AlC3Nb4 MAX phase, magnesium incorporated on the aluminum sublattice, 25% Mg substitution
functional: r²SCAN
a: 3.145 angstrom
unit-cell parameter c: 24.48 angstrom
mean distance between the dopant and its 12 nearest neighbours: 3.119 angstrom
per-atom volume change ΔV/V_0: 1.077 %

LiSSeTl (space group I212121), zinc incorporated on the lithium sublattice, 6.25% Zn substitution
functional: r²SCAN
a: 5.785 angstrom
lattice parameter b: 5.929 angstrom
unit-cell parameter c: 11.91 angstrom
mean distance between the dopant and its 4 nearest neighbours: 2.412 angstrom
per-atom volume change ΔV/V_0: 0.286 %

Pd3V2 (space group I4/mmm), platinum incorporated on the palladium sublattice (next to 4 Pd and 8 V), 1 out of 15
functional: r²SCAN
a: 2.696 angstrom
unit-cell parameter c: 19.38 angstrom
mean distance between the dopant and its 12 nearest neighbours: 2.702 angstrom
per-atom volume change ΔV/V_0: 0.056 %

CdGa4O7 (space group C2/c), mercury incorporated on the gallium sublattice (site 2 of 2), 1 out of 8
functional: r²SCAN
a: 13.06 angstrom
lattice parameter b: 9.184 angstrom
unit-cell parameter c: 5.642 angstrom
mean distance between the dopant and its 4 nearest neighbours: 2.189 angstrom
per-atom volume change ΔV/V_0: 2.380 %

D022 niobium trialuminide, bismuth incorporated on the niobium sublattice, 1 out of 9
functional: r²SCAN
a: 3.882 angstrom
unit-cell parameter c: 8.643 angstrom
mean distance between the dopant and its 12 nearest neighbours: 2.958 angstrom
per-atom volume change ΔV/V_0: 3.271 %

N3SiTi4 (space group P63/mmc), tin incorporated on the silicon sublattice, 25% Sn substitution
functional: r²SCAN
a: 3.009 angstrom
unit-cell parameter c: 22.79 angstrom
mean distance between the dopant and its 12 nearest neighbours: 2.966 angstrom
per-atom volume change ΔV/V_0: 2.122 %

CuO4Ru, thin (010)-oriented layer, approximately 9 Å in thickness, {100}-oriented with respect to the parent tetragonal axes
functional: PBEsol
a: 5.341 angstrom
lattice parameter b: 5.492 angstrom
average nearest-neighbor distance ⟨d_NN⟩: 1.831 angstrom
thickness between the outermost atoms: 9.083 angstrom

Cd3Mg2Se2Te3 (space group Cm), antimony incorporated on the tellurium sublattice (site 2 of 3), 1 out of 9
functional: r²SCAN
a: 14.94 angstrom
lattice parameter b: 4.378 angstrom
unit-cell parameter c: 11.04 angstrom
mean distance between the dopant and its 4 nearest neighbours: 2.776 angstrom
per-atom volume change ΔV/V_0: -0.181 %

Co3GeY2 (space group R-3m)
functional: r²SCAN
a: 5.241 angstrom
unit-cell parameter c: 11.71 angstrom

Co2Fe2MnNi7 (space group P4/mmm), platinum incorporated on the cobalt sublattice, 1 out of 8
functional: PBEsol
a: 3.490 angstrom
unit-cell parameter c: 10.62 angstrom
mean distance between the dopant and its 12 nearest neighbours: 2.528 angstrom
per-atom volume change ΔV/V_0: 1.150 %

beta-niobium subcarbide (space group P-31m)
functional: r²SCAN
a: 5.431 angstrom
unit-cell parameter c: 4.949 angstrom
experiment: a = 5.417, c = 4.972 Å (hexagonal)

Al2Ni2PtRu (space group P4mm)
functional: r²SCAN
a: 2.827 angstrom
unit-cell parameter c: 9.473 angstrom

ferric arsenate (space group Pmn21), lead incorporated on the iron sublattice, 1 out of 4
functional: PBEsol
remark: not the ground state
a: 6.080 angstrom
lattice parameter b: 5.050 angstrom
unit-cell parameter c: 4.972 angstrom
mean distance between the dopant and its 6 nearest neighbours: 2.438 angstrom
per-atom volume change ΔV/V_0: 12.96 %

As4Be2SiSn (space group I-4), copper incorporated on the beryllium sublattice (site 2 of 2), 1 out of 10
functional: r²SCAN
a: 5.496 angstrom
unit-cell parameter c: 10.96 angstrom
mean distance between the dopant and its 4 nearest neighbours: 2.368 angstrom
per-atom volume change ΔV/V_0: 0.620 %

PtSe3TaTe (space group Cm), niobium incorporated on the tantalum sublattice, 25% Nb substitution
functional: r²SCAN+D3(BJ)
a: 13.99 angstrom
lattice parameter b: 3.639 angstrom
unit-cell parameter c: 6.157 angstrom
mean distance between the dopant and its 8 nearest neighbours: 2.762 angstrom
per-atom volume change ΔV/V_0: -0.139 %

Ga5HfIr6 (space group Immm)
functional: r²SCAN
a: 4.165 angstrom
lattice parameter b: 6.686 angstrom
unit-cell parameter c: 12.45 angstrom